Compound, System, Functional, Remark, Bond length O-Mo [Å], Bond length O-Rh (to the surface) [Å], Height above the adsorbate-free surface's top heavy atom [Å]
adsorbate-free Rh (111) facet, "O atom (in Cl2MoO; bonded to Mo, and to Rh of the surface) of reacted MoOCl4 (split into Cl2MoO (on Rh) and 2 × Cl (on Rh)), coverage 1.01 per nm²", r2SCAN+rVV10, other products may be lower, 1.74, 2.13, 2.2